{"compound": "W2VCrN4", "space_group": "Pmm2", "system": "-1% uniaxial strain along [100]", "method": "MACE-MPA-0 (machine-learned potential)", "volume [Å³ per atom]": 9.3}
{"compound": "Ba4WMn3O12", "space_group": "No. 229", "method": "PBE+U", "largest spin moment on one atom [μB]": 3.830}
{"compound": "D022 TaAl3", "space_group": "I4/mmm", "method": "PBEsol+SOC", "formation energy [eV per atom]": -0.32, "experimental value": "formation enthalpy -95.3 kJ/mol (298 K, Knudsen effusion mass spectrometry)"}
{"compound": "NaLiTaNbO6", "space_group": "No. 146", "method": "revPBE", "calculated smallest direct gap [eV]": 3.140}
{"compound": "beta-Si3N4", "system": "biaxially strained by +0.75% in the (11-20) plane", "method": "DFT (PBEsol)", "strain normal to the (11-20) plane [%]": -0.556}
{"compound": "Ag3AsSe3", "space_group": "No. 161", "method": "PBEsol+D3(BJ)", "calculated smallest direct gap [eV]": 1.166}
{"compound": "ZrSnSe4", "space_group": "No. 164", "system": "biaxially strained by +2% in the (0001) plane", "method": "DFT (PBE)", "calculated band gap [eV]": 0.30}
{"compound": "WMoSe4", "space_group": "No. 164", "system": "biaxially strained by +3% in the (0001) plane", "method": "rev-vdW-DF2", "lattice constant a [Å]": 3.402, "lattice constant c [Å]": 25.76, "density [g/cm³]": 7.664, "mean distance to the nearest neighbour [Å]": 2.564, "shortest distance from Se to its first shell of neighbours [Å]": 2.561, "longest distance from Se to its first shell of neighbours [Å]": 2.566}
{"compound": "PtCuAl5", "space_group": "No. 8", "method": "SevenNet-l3i5 (machine-learned potential)", "formation energy [eV per atom]": -0.40}
{"compound": "α-quartz SiO2", "system": "under 1.5 GPa", "method": "DFT-LDA", "remark": "doubtful", "hole mass (harmonic mean over directions) [m_e]": 3.124}
{"compound": "delafossite AgTaN2", "system": "biaxially strained by -1% in the (0001) plane", "method": "MACE-MPA-0 (machine-learned potential)", "volume [Å³ per atom]": 13.6}
{"compound": "Sn2GeTe3", "space_group": "No. 164", "system": "uniaxial strain ∥ [1-100]: +2.4%, transverse dimensions constant", "method": "optB88-vdW", "remark": "doubtful: the gap is so narrow that the bands may be crossed or inverted", "calculated smallest direct gap [eV]": 0.213}
{"compound": "In2AlP2As", "space_group": "No. 156", "method": "hybrid DFT (HSE06)", "calculated band gap [eV]": 1.37}
{"compound": "LaScNiO4", "space_group": "No. 107", "system": "under 6 GPa", "method": "DFT (PBEsol)", "magnetic moment [μB per atom]": 0.05}
{"compound": "fluorite-type MgF2", "method": "DFT (r2SCAN)", "lowest optical phonon at the zone centre (negative if imaginary) [cm⁻¹]": 258.2, "mean electronic relative permittivity": 2.060, "long-wavelength refractive index (mean over directions)": 1.435, "birefringence (extraordinary less ordinary index)": 0.000, "experimental value": "MgF2 (P42/mnm): refractive index 1.378 (at 1000 nm, Kodak Irtran 1), size of the birefringence 0.012 (single crystal, at 589.3 nm); MgF2 (rutile, P42/mnm): electronic permittivity 1.91"}
{"compound": "Ge3SiC2", "space_group": "P3m1", "system": "at 1 GPa", "method": "rVV10", "density of states within about 0.2 eV of the Fermi level [states/eV per atom]": 0.289}